r²SCAN gives a neutral vacancy on the Ni sublattice (V(Ni)) in Heusler AlNi2Ti (calculated in a cell of 32 atoms) a density of states N(E) averaged over approximately EF ± 0.4 eV of 0.760 states/eV per atom. GGA-PBEsol gives an I atom occupying a Se lattice site (I(Se)) in YSe in I4/mmm (doped at 1 in 16, biaxially strained by -2.4% in the (001) plane) a density of states N(E) averaged over approximately EF ± 0.4 eV of 0.484 states/eV per atom. GGA-PBEsol gives Sn2Au7Rb4 in R-3m a density of states N(E) averaged over approximately EF ± 0.4 eV of 0.253 states/eV per atom. GGA-PBE gives H substituting for N in Hf2CN in P4/mmm (1 in 8) a density of states N(E) averaged over approximately EF ± 0.4 eV of 0.238 states/eV per atom.